Computed values

1. (11-20)-oriented InAl₃PAs₃ surface (No. 160), 4.1 Å thick: HISS ionization potential 6.36 eV
2. KTaO3 (Pm-3m): DFT-r2SCAN onset of strong absorption (10 per μm) 3.449 eV, refractive index at 589 nm 2.338, extinction coefficient at 589 nm 0.000, refractive index at 193 nm 1.995 [experiment: refractive index 2.24 (cubic perovskite, single crystal, paraelectric phase)]
3. (10-11)-oriented CoPt₄ surface (No. 166), 4.7 Å thick: DFT-PBEsol magnetic moment 0.55 μB/atom
4. MgCd2S3 (P3m1), Bi substituting for S (site 1 of 6), 1 in 18: DFT-r2SCAN computed widest gap near the Fermi level 1.038 eV, computed gap between filled and empty levels 0.000 eV